Simulation summary

According to perturbation theory (r²SCAN), In4S3 (space group Pnnm) (temperature: 900, bands: hse06, carriers: holes, doping: 19) has an ε_inf specified in the AMSET settings of 9.9.
At the perturbation theory (r²SCAN) level, CsInSb3As (space group P1) (temperature: 600, bands: hse06, carriers: electrons, doping: 19) shows an ε_inf specified in the AMSET settings of 9.9.
According to perturbation theory (r²SCAN), SnGeO4 (space group P2/c) (temperature: 300, bands: hse06, carriers: electrons, doping: 19) has an ε_inf specified in the AMSET settings of 4.2.
According to perturbation theory (r²SCAN), GaP (space group P42/mnm) (temperature: 300, bands: hse06, carriers: holes, doping: 19) has an ε_inf specified in the AMSET settings of 8.9.
According to perturbation theory (r²SCAN), Ga4Sb3As (space group I-42m) has an ε_inf specified in the AMSET settings of 14.5.
At the perturbation theory (r²SCAN) level, Ag2MgSnSe4 (space group Pc) (temperature: 300, bands: hse06, carriers: holes, doping: 19) shows an ε_inf specified in the AMSET settings of 6.9.
According to perturbation theory (r²SCAN), β-V2O5 (temperature: 900, bands: hse06, carriers: electrons, doping: 19) has an ε_inf specified in the AMSET settings of 6.1.
According to perturbation theory (r²SCAN), half-Heusler LuNiSb (space group F-43m) has an ε_inf specified in the AMSET settings of 16.8.